[LDA] Ni2GeSi (010) (Pmc2_1), 11.3 Å film (remark: doubtful: it includes the strain energy of another functional's geometry): γ_surf = 2.43 J/m2
[PBEsol] manganese aluminum boride MAB phase (100), 5.7 Å film: γ_surf = 3.51 J/m2
[PBEsol] β-tin nitride (0001), 6.9 Å film (remark: doubtful: it includes the strain energy of another functional's geometry): γ_surf = 1.63 J/m2
[PBE] Au (Im-3m), (001) surface, 11.6 Å film: γ_surf = 1.01 J/m2 [lab value: Au (Fm-3m): mean surface energy = 1.41 J/m² (at melting point, in vacuum, zero creep)]
[PBE+D3(BJ)] AgCu2AuSn2 (100) (I4mm), 8.2 Å film (remark: doubtful: it includes the strain energy of another functional's geometry): γ_surf = 1.21 J/m2
[PBE] trigonal dititanium carbide (11-20) (R-3m), 6.2 Å film: γ_surf = 2.90 J/m2
[SevenNet-l3i5 (machine-learned potential)] MnFeTe2 (10-10) (P-3m1), 10.8 Å film: γ_surf = 0.30 J/m2
[PET-MAD-S 1.6 (machine-learned potential)] perovskite lanthanum rhodate (001), 5.4 Å film: γ_surf = 1.45 J/m2
[MACE-MPA-0 (machine-learned potential)] SrMg2FeH8 (P-3m1), (10-10) surface, 11.7 Å film: γ_surf = 0.60 J/m2
[PBE] PtSi2C2Sn (010) (Imm2), 6.5 Å film: γ_surf = 1.38 J/m2
[SevenNet-l3i5 (machine-learned potential)] KAgBr2 (10-10) (P-3m1), 3.7 Å film: γ_surf = 0.09 J/m2
[MACE-MPA-0 (machine-learned potential)] InGa3As3Sb (010) (Cm), 8.3 Å film: γ_surf = 0.44 J/m2